First-principles data

hydroxylated α-Al2O3(0001), with 15.3 bridging OH per nm², F atom (bonded to P; accepting 2 H bonds from O; one of 4 alike) of intact adsorbed PF5, coverage 0.73 per nm² by r²SCAN+rVV10 (remark: at best metastable, as a reacted form is lower; a bond of the surface opens) -> F-P bond distance 1.62 Å, shortest H-bond length H···A (accepted from O) 1.95 Å, vertical offset Δz from the highest non-H atom of the pre-adsorption surface 2.3 Å